Computed values

## (Al, F)-codoped Hf0.5Zr0.5O2 in the antipolar Pbca structure (12.5% cation and 6.25% anion substitution, respectively), cell and ions relaxed to zero stress, single Hf14Zr14Al4O60F4 SQS cell
HSE06 on r2SCAN+rVV10 geometries results
remark: not checked against measurements; a more distorted form of the stress-free polar phase is lower
offset of the highest occupied level from that of the polar Pca2_1 phase, aligned at the anions: 0.10 eV
ΔE_C relative to the polar Pca21 phase (aligned at the anions): -0.08 eV

## Lu-doped antipolar orthorhombic Pbca HfO2 with 6.25% Lu on the cation sites and 1.56% charge-compensating O vacancies on the O sites, cell and ions relaxed to zero stress, single Hf30Lu2O63 SQS cell
HSE06 on r2SCAN+rVV10 geometries results
remark: not checked against measurements
offset of the highest occupied level from that of the polar Pca2_1 phase, aligned at the anions: -0.10 eV
ΔE_C relative to the polar Pca21 phase (aligned at the anions): -0.01 eV

## P42/nmc tetragonal ZrO2, Y on 18.8% of cation sites, compensating O vacancies on 4.69% of O sites, cell and ions relaxed to zero stress, single Zr26Y6O61 SQS cell
HSE06 on r2SCAN+rVV10 geometries results
remark: not checked against measurements; the polar phase is strongly distorted; a more distorted form of the stress-free polar phase is lower; nearer to cubic than to tetragonal
offset of the highest occupied level from that of the polar Pca2_1 phase, aligned at the anions: 0.00 eV
ΔE_C relative to the polar Pca21 phase (aligned at the anions): 0.42 eV

## monoclinic (P21/c) ZrO2 with La on 6.25% and Gd on 6.25% of cation sites and compensating vacancies on 3.12% of O sites, cell and ions relaxed to zero stress, single Zr28La2Gd2O62 SQS cell
HSE06 on r2SCAN+rVV10 geometries results
remark: not checked against measurements; the polar phase is strongly distorted; 4f levels left out
offset of the highest occupied level from that of the polar Pca2_1 phase, aligned at the anions: -0.11 eV
ΔE_C relative to the polar Pca21 phase (aligned at the anions): 0.01 eV

## Hf0.5Zr0.5O2 (Pbcn, SG 60) with tellurium at 6.25% of cation sites, cell and ions relaxed to zero stress, single Hf15Zr15Te2O64 SQS cell
HSE06 on r2SCAN+rVV10 geometries results
remark: not checked against measurements
offset of the highest occupied level from that of the polar Pca2_1 phase, aligned at the anions: 0.22 eV
ΔE_C relative to the polar Pca21 phase (aligned at the anions): 0.02 eV

## ZrO2 in the antipolar Pbca structure, dual-substituted on the cation sublattice with 12.5% In and 12.5% Ta, cell and ions relaxed to zero stress, single Zr24In4Ta4O64 SQS cell
HSE06 on r2SCAN+rVV10 geometries results
remark: not checked against measurements
offset of the highest occupied level from that of the polar Pca2_1 phase, aligned at the anions: -0.03 eV
ΔE_C relative to the polar Pca21 phase (aligned at the anions): -0.11 eV

## Ti-doped tetragonal HfO2 (P42/nmc) with 18.8% of the cation sites substituted, cell and ions relaxed to zero stress, single Hf26Ti6O64 SQS cell
HSE06 on r2SCAN+rVV10 geometries results
remark: not checked against measurements; the tetragonal cell is distorted, and is tetragonal only on average
offset of the highest occupied level from that of the polar Pca2_1 phase, aligned at the anions: -0.11 eV
ΔE_C relative to the polar Pca21 phase (aligned at the anions): 0.26 eV

## Mn-doped antipolar orthorhombic Pbca ZrO2 with 9.38% Mn on the cation sites and 4.69% charge-compensating O vacancies on the O sites, cell and ions relaxed to zero stress, single Zr29Mn3O61 SQS cell
HSE06 on r2SCAN+rVV10 geometries results
remark: not checked against measurements; a more distorted form of the stress-free polar phase is lower
offset of the highest occupied level from that of the polar Pca2_1 phase, aligned at the anions: 0.10 eV
ΔE_C relative to the polar Pca21 phase (aligned at the anions): 0.10 eV

## Y-doped m-ZrO2 (P21/c, 12.5% cation substitution, charge-compensating vacancies at 3.12% of O sites, dopants sequentially filling neighboring cation planes normal to the polar-phase b axis), unstrained Zr28Y4O62 supercell
HSE06 on r2SCAN+rVV10 geometries results
remark: not checked against measurements; the polar phase is strongly distorted
offset of the highest occupied level from that of the polar Pca2_1 phase, aligned at the anions: 0.01 eV
ΔE_C relative to the polar Pca21 phase (aligned at the anions): -0.28 eV

## non-polar orthorhombic (Pbcn) HfO2 with Zr on 75% of the cation sites, with the dopants filling adjacent cation planes in turn, normal to the polar phase's a axis, unstrained Zr24Hf8O64 supercell
HSE06 on r2SCAN+rVV10 geometries results
remark: not checked against measurements
offset of the highest occupied level from that of the polar Pca2_1 phase, aligned at the anions: -0.41 eV
ΔE_C relative to the polar Pca21 phase (aligned at the anions): 0.22 eV

## Gd-doped antipolar orthorhombic Pbca HfO2 with 12.5% Gd on the cation sites and 3.12% charge-compensating O vacancies on the O sites, cell and ions relaxed to zero stress, single Hf28Gd4O62 SQS cell
HSE06 on r2SCAN+rVV10 geometries results
remark: not checked against measurements; 4f levels left out
offset of the highest occupied level from that of the polar Pca2_1 phase, aligned at the anions: -0.06 eV
ΔE_C relative to the polar Pca21 phase (aligned at the anions): -0.03 eV

## P21/c HfO2 with 12.5% of the cations replaced by Sc, charge-balanced by O vacancies at 3.12% site concentration, cell and ions relaxed to zero stress, single Hf28Sc4O62 SQS cell
HSE06 on r2SCAN+rVV10 geometries results
remark: not checked against measurements
offset of the highest occupied level from that of the polar Pca2_1 phase, aligned at the anions: 0.06 eV
ΔE_C relative to the polar Pca21 phase (aligned at the anions): -0.27 eV

## Pbcn-phase HfO2 with Al and Nb substituting 12.5% and 12.5% of the cations, respectively, cell and ions relaxed to zero stress, single Hf24Al4Nb4O64 SQS cell
HSE06 on r2SCAN+rVV10 geometries results
remark: not checked against measurements
offset of the highest occupied level from that of the polar Pca2_1 phase, aligned at the anions: -0.24 eV
ΔE_C relative to the polar Pca21 phase (aligned at the anions): -0.01 eV

## monoclinic (P21/c) HfO2 with N on 3.12% of the anion sites and compensating vacancies on 1.56% of the O sites, stress-free, Hf32O61N2 cell
HSE06 on r2SCAN+rVV10 geometries results
remark: not checked against measurements
offset of the highest occupied level from that of the polar Pca2_1 phase, aligned at the anions: -0.09 eV
ΔE_C relative to the polar Pca21 phase (aligned at the anions): 0.16 eV

## antipolar orthorhombic (Pbca) ZrO2 with Si on 6.25% of the cation sites, with the dopants filling adjacent cation planes in turn, normal to the polar phase's b axis, stress-free, Zr30Si2O64 cell
HSE06 on r2SCAN+rVV10 geometries results
remark: not checked against measurements
offset of the highest occupied level from that of the polar Pca2_1 phase, aligned at the anions: 0.03 eV
ΔE_C relative to the polar Pca21 phase (aligned at the anions): -0.14 eV

## non-polar Pbcn phase of HfO2 with 6.25% of the cations replaced by Bi and 1.56% of the O sites vacant for charge compensation, cell and ions relaxed to zero stress, single Hf30Bi2O63 SQS cell
HSE06 on r2SCAN+rVV10 geometries results
remark: not checked against measurements
offset of the highest occupied level from that of the polar Pca2_1 phase, aligned at the anions: -0.29 eV
ΔE_C relative to the polar Pca21 phase (aligned at the anions): 0.23 eV